DFT-r2SCAN gives ScCuAu (space group #107) a mean Bader basin volume (Sc) of 10.4 Å³, a mean Bader basin volume (Cu) of 15.9 Å³ and a mean Bader basin volume (Au) of 23.6 Å³. r2SCAN+rVV10 gives Rb2KAg3P2 (space group R-3m) a mean Bader basin volume (Rb) of 27.0 Å³, a mean Bader basin volume (K) of 24.6 Å³, a mean Bader basin volume (Ag) of 24.9 Å³ and a mean Bader basin volume (P) of 33.3 Å³. DFT-r2SCAN predicts that LaFeNi2 (space group R-3m) has a mean Bader basin volume (La) of 22.8 Å³, a mean Bader basin volume (Fe) of 15.8 Å³ and a mean Bader basin volume (Ni) of 16.4 Å³. r2SCAN+U gives Cu₂FeScO₄ (space group #164) a mean Bader basin volume (Cu) of 15.5 Å³, a mean Bader basin volume (Fe) of 8.0 Å³, a mean Bader basin volume (Sc) of 8.1 Å³ and a mean Bader basin volume (O) of 12.4 Å³. DFT-r2SCAN predicts that Ca₂HfS₄ (space group #65) has a mean Bader basin volume (Ca) of 13.2 Å³, a mean Bader basin volume (Hf) of 12.4 Å³ and a mean Bader basin volume (S) of 33.0 Å³. DFT-r2SCAN predicts that TiCo₆As₄ (space group #187) has a mean Bader basin volume (Ti) of 10.8 Å³, a mean Bader basin volume (Co) of 10.9 Å³ and a mean Bader basin volume (As) of 15.6 Å³. DFT-r2SCAN gives Cs2Gd4Cu4S9 (space group C2/m) a mean Bader basin volume (Cs) of 33.0 Å³, a mean Bader basin volume (Gd) of 16.6 Å³, a mean Bader basin volume (Cu) of 14.2 Å³ and a mean Bader basin volume (S) of 27.6 Å³. DFT-r2SCAN gives KNa₃Ag₂As₂ (space group #6) a mean Bader basin volume (K) of 20.7 Å³, a mean Bader basin volume (Na) of 11.1 Å³, a mean Bader basin volume (Ag) of 29.4 Å³ and a mean Bader basin volume (As) of 42.3 Å³. r2SCAN+rVV10 predicts that CuSbSe₂ (space group #6) has a mean Bader basin volume (Cu) of 17.3 Å³, a mean Bader basin volume (Sb) of 24.3 Å³ and a mean Bader basin volume (Se) of 29.3 Å³. DFT-r2SCAN gives UCrGa₂ (space group #11) a mean Bader basin volume (U) of 20.9 Å³, a mean Bader basin volume (Cr) of 12.9 Å³ and a mean Bader basin volume (Ga) of 17.1 Å³. r2SCAN+rVV10 predicts that Ba₃O₂Br (space group #11) has a mean Bader basin volume (Ba) of 38.0 Å³, a mean Bader basin volume (O) of 21.1 Å³ and a mean Bader basin volume (Br) of 43.6 Å³. DFT-r2SCAN predicts that Y₂As₄O₉ (space group #2) has a mean Bader basin volume (Y) of 12.3 Å³, a mean Bader basin volume (As) of 18.0 Å³ and a mean Bader basin volume (O) of 13.9 Å³. r2SCAN+rVV10 gives C₉H₁₀O₂ (space group #4) a mean Bader basin volume (C) of 10.0 Å³, a mean Bader basin volume (H) of 6.1 Å³ and a mean Bader basin volume (O) of 16.9 Å³. DFT-r2SCAN gives ZrPd₇ (space group #225) a mean Bader basin volume (Zr) of 12.4 Å³ and a mean Bader basin volume (Pd) of 15.9 Å³. DFT-r2SCAN gives BaPdCuSi (space group #160) a mean Bader basin volume (Ba) of 28.7 Å³, a mean Bader basin volume (Pd) of 22.4 Å³, a mean Bader basin volume (Cu) of 16.6 Å³ and a mean Bader basin volume (Si) of 21.0 Å³. DFT-r2SCAN gives KLa5V2O13 (space group C2/m) a mean Bader basin volume (K) of 16.9 Å³, a mean Bader basin volume (La) of 19.0 Å³, a mean Bader basin volume (V) of 7.5 Å³ and a mean Bader basin volume (O) of 15.8 Å³. r2SCAN+rVV10 gives C₁₂H₁₀Br₂O₃ (space group #2) a mean Bader basin volume (C) of 8.2 Å³, a mean Bader basin volume (H) of 6.3 Å³, a mean Bader basin volume (O) of 15.1 Å³ and a mean Bader basin volume (Br) of 36.6 Å³. DFT-r2SCAN predicts that Hf6AlSn (space group P4/mmm) has a mean Bader basin volume (Hf) of 19.5 Å³, a mean Bader basin volume (Al) of 21.4 Å³ and a mean Bader basin volume (Sn) of 28.2 Å³. DFT-r2SCAN predicts that CaSbO₂At (space group #63) has a mean Bader basin volume (Ca) of 13.6 Å³, a mean Bader basin volume (Sb) of 19.0 Å³, a mean Bader basin volume (O) of 14.5 Å³ and a mean Bader basin volume (At) of 45.7 Å³. DFT-r2SCAN gives LiThPt (space group #129) a mean Bader basin volume (Li) of 3.9 Å³, a mean Bader basin volume (Th) of 24.5 Å³ and a mean Bader basin volume (Pt) of 37.4 Å³. r2SCAN+rVV10 predicts that NaCuThTe₃ (space group #63) has a mean Bader basin volume (Na) of 10.8 Å³, a mean Bader basin volume (Cu) of 16.5 Å³, a mean Bader basin volume (Th) of 23.2 Å³ and a mean Bader basin volume (Te) of 43.4 Å³. DFT-r2SCAN gives CsCl-type RuAl a mean Bader basin volume (Ru) of 21.6 Å³ and a mean Bader basin volume (Al) of 4.9 Å³. r2SCAN+rVV10 predicts that C₁₂H₁₀Cl₂HgN₄ (space group #2) has a mean Bader basin volume (Hg) of 22.4 Å³, a mean Bader basin volume (C) of 10.2 Å³, a mean Bader basin volume (N) of 12.9 Å³, a mean Bader basin volume (H) of 6.3 Å³ and a mean Bader basin volume (Cl) of 33.2 Å³. DFT-r2SCAN predicts that B2 KF has a mean Bader basin volume (K) of 16.8 Å³ and a mean Bader basin volume (F) of 15.4 Å³. DFT-r2SCAN predicts that Au₃Zn₂Ga₂ (space group #12) has a mean Bader basin volume (Au) of 21.8 Å³, a mean Bader basin volume (Zn) of 12.6 Å³ and a mean Bader basin volume (Ga) of 15.0 Å³. DFT-r2SCAN predicts that Zr₆CON₂ (space group #146) has a mean Bader basin volume (Zr) of 16.1 Å³, a mean Bader basin volume (C) of 14.4 Å³, a mean Bader basin volume (O) of 10.9 Å³ and a mean Bader basin volume (N) of 12.4 Å³. DFT-r2SCAN predicts that Sr₈Pd₃In₄N₅ (space group #71) has a mean Bader basin volume (Sr) of 19.9 Å³, a mean Bader basin volume (Pd) of 25.1 Å³, a mean Bader basin volume (In) of 36.9 Å³ and a mean Bader basin volume (N) of 17.1 Å³. DFT-r2SCAN gives Sc₄Sb₃ (space group #220) a mean Bader basin volume (Sc) of 13.1 Å³ and a mean Bader basin volume (Sb) of 37.7 Å³. DFT-r2SCAN predicts that Ag₂Zn₂Al (space group #15) has a mean Bader basin volume (Ag) of 18.7 Å³, a mean Bader basin volume (Zn) of 14.3 Å³ and a mean Bader basin volume (Al) of 11.7 Å³. DFT-r2SCAN predicts that YCd3P3 (space group P63/mmc) has a mean Bader basin volume (Y) of 15.5 Å³, a mean Bader basin volume (Cd) of 21.2 Å³ and a mean Bader basin volume (P) of 27.8 Å³. r2SCAN+rVV10 gives Co₂AuTa₄Se₁₂ (space group #12) a mean Bader basin volume (Co) of 11.2 Å³, a mean Bader basin volume (Au) of 21.4 Å³, a mean Bader basin volume (Ta) of 13.1 Å³ and a mean Bader basin volume (Se) of 26.0 Å³. DFT-r2SCAN gives Na₃Ca₂AmO₆ (space group #12) a mean Bader basin volume (Na) of 8.5 Å³, a mean Bader basin volume (Ca) of 11.6 Å³, a mean Bader basin volume (Am) of 14.7 Å³ and a mean Bader basin volume (O) of 16.6 Å³.